DFT results

Task: estimate the r²SCAN result for an O atom (bonded to 1 In, 1 Ga and 2 Zn; to 1 In, 1 Ga and 1 Zn without the defect; 3.55 Å from the defect) at interstitial H (charge -1; as H on metal; nearest metals In at 1.8 Å, Ga at 2.8 Å, In at 3.1 Å, In at 3.1 Å and Zn at 3.2 Å) in underdense amorphous InGaZnO4 of density 4.75 g/cm³ (remark: not checked against measurements; a learned potential made the glass; usually not the lowest form at this charge; without the cell's charged background, about 0.2 eV higher per unit of positive charge; with the core hole its sign may differ).
Answer: initial-state O 1s binding-energy shift (relative to its element's mean in the defect-free film) -0.38 eV and initial-state O 1s binding-energy shift (relative to the same atom without the defect) -0.04 eV

Q: What does r²SCAN give for an O atom (bonded to 1 In and 3 Zn; to 1 In and 4 Zn without the defect; 2.43 Å from the defect) at an O vacancy (charge 0; the missing O was bonded to 2 In and 2 Zn; nearest metals Zn at 1.5 Å, In at 1.9 Å, In at 2.4 Å, Zn at 2.6 Å and Zn at 3.0 Å) in amorphous indium-zinc oxide (1:3 In:Zn) (remark: not checked against measurements; a learned potential made the glass; it may ionize in a larger cell; includes a lasting rearrangement of the glass; with the core hole its sign may differ)?
A: The initial-state O 1s binding-energy shift (relative to its element's mean in the defect-free film) is -0.13 eV and the initial-state O 1s binding-energy shift (relative to the same atom without the defect) is 0.02 eV.

Q: What does r²SCAN give for an O atom (bonded to 2 In and 1 Ga; 3.73 Å from the defect) at interstitial H (charge +1; as a hydroxyl; nearest metals Ga at 2.5 Å, In at 2.6 Å, In at 2.6 Å, In at 2.9 Å and In at 2.9 Å) in amorphous In-Ga oxide (In:Ga = 1:2) (remark: not checked against measurements; a learned potential made the glass; includes a lasting rearrangement of the glass; without the cell's charged background, about 0.2 eV higher per unit of positive charge; with the core hole its sign may differ)?
A: The initial-state O 1s binding-energy shift (relative to its element's mean in the defect-free film) is -0.23 eV and the initial-state O 1s binding-energy shift (relative to the same atom without the defect) is 0.11 eV.

Q: What does r²SCAN give for an O atom (bonded to 1 In, 1 Ga and 2 Zn; 3.26 Å from the defect) at an O vacancy (charge 0; the missing O was bonded to 1 In, 1 Ga and 2 Zn; nearest metals Ga at 1.7 Å, Zn at 1.7 Å, Zn at 1.9 Å, In at 2.8 Å and Ga at 3.5 Å) in amorphous In-Ga-Zn oxide (In:Ga:Zn = 1:3:6) (remark: not checked against measurements; a learned potential made the glass; with the core hole its sign may differ)?
A: The initial-state O 1s binding-energy shift (relative to its element's mean in the defect-free film) is 0.42 eV and the initial-state O 1s binding-energy shift (relative to the same atom without the defect) is -0.10 eV.

Task: estimate the r²SCAN result for an O atom (bonded to 2 Ga and 2 Zn; 3.66 Å from the defect) at interstitial H (charge +1; as a hydroxyl; nearest metals Ga at 2.2 Å, Zn at 2.4 Å, Zn at 2.5 Å, Zn at 2.6 Å and Ga at 2.7 Å) in amorphous Ga-Zn oxide (Ga:Zn = 1:1) (remark: not checked against measurements; a learned potential made the glass; without the cell's charged background, about 0.2 eV higher per unit of positive charge; with the core hole its sign may differ).
Answer: initial-state O 1s binding-energy shift (relative to its element's mean in the defect-free film) -0.24 eV and initial-state O 1s binding-energy shift (relative to the same atom without the defect) 0.18 eV

Q: What does r²SCAN give for an O atom (bonded to 3 In and 1 Zn; 3.22 Å from the defect) at an O vacancy (charge +2; the missing O was bonded to 1 In and 2 Ga; nearest metals Ga at 2.6 Å, In at 2.7 Å, Ga at 2.8 Å, Zn at 3.3 Å and Ga at 3.3 Å) in a-InGaZnO (In:Ga:Zn = 2:1:2) (remark: not checked against measurements; a learned potential made the glass; without the cell's charged background, about 0.2 eV higher per unit of positive charge; with the core hole its sign may differ)?
A: The initial-state O 1s binding-energy shift (relative to its element's mean in the defect-free film) is 0.03 eV and the initial-state O 1s binding-energy shift (relative to the same atom without the defect) is 0.02 eV.

Task: estimate the r²SCAN result for an O atom (neighbours Zn at 1.85 Å (which has 3 O), In at 2.09 Å (5 O), Zn at 2.10 Å (4 O), Zn at 2.22 Å (4 O); 2.76 Å from the defect) at an O vacancy (charge 0; the missing O was bonded to 2 In and 3 Zn; nearest metals Zn at 1.7 Å, In at 2.0 Å, Zn at 2.2 Å, Zn at 2.6 Å and In at 2.6 Å) in amorphous indium-zinc oxide (1:1 In:Zn) (remark: not checked against measurements; a learned potential made the glass; with the core hole its sign may differ).
Answer: initial-state O 1s binding-energy shift (relative to its element's mean in the defect-free film) 0.77 eV and initial-state O 1s binding-energy shift (relative to the same atom without the defect) 0.35 eV

Q: What does r²SCAN give for an O atom (bonded to 4 Zn; 2.90 Å from the defect) at an O vacancy holding one H (charge +1; as H on metal; the missing O was bonded to 1 In, 1 Ga and 2 Zn; nearest metals Zn at 2.0 Å, Zn at 2.0 Å, In at 2.2 Å, Ga at 2.5 Å and Zn at 3.4 Å) in a-InGaZnO (In:Ga:Zn = 1:1:2) (remark: not checked against measurements; a learned potential made the glass; without the cell's charged background, about 0.2 eV higher per unit of positive charge; with the core hole its sign may differ)?
A: The initial-state O 1s binding-energy shift (relative to its element's mean in the defect-free film) is -0.27 eV and the initial-state O 1s binding-energy shift (relative to the same atom without the defect) is 0.11 eV.